First-principles data

orthorhombic Ba₃HfZr₂O₉ (Cmmm), +3% biaxial strain in the (001) plane / PBEsol / calculated bandgap energy 2.97 eV
MgGe2WO5 (P3m1) / LDA / calculated bandgap energy 0.00 eV
lithium niobite (LiNbO₂) / PBE+SOC / electron effective mass 1.67 m₀
InGaAs2 (P3m1) / PET-MAD-S 1.6 (machine-learned potential) (remark: without LO-TO splitting) / highest optical phonon frequency at Γ 242 1/cm
orthorhombic Mn₃PtPdNi (Pmm2) / revPBE (remark: not the ground state) / near-Fermi-level density of states (DOS, window half-width ≈ 0.2 eV) 0.457 states/eV per atom / near-E_F spin polarization -34.27 % / highest spin magnetic moment among all atomic sites 3.930 Bohr magnetons
monoclinic YGa₂AlN₄ (P2/m) / PET-OMAD-S (machine-learned potential) / E_form -0.75 eV per atom
SnGeO2 (I4mm) / rev-vdW-DF2 / ΔE vs. P4/nmm order -0.011 meV atom⁻¹
hexagonal ordered W₀.₅Mo₀.₅N (P6₃/mmc), +1.5% uniaxial strain along [0001] / WC / near-Fermi-level density of states (DOS, window half-width ≈ 0.2 eV) 0.376 states/eV per atom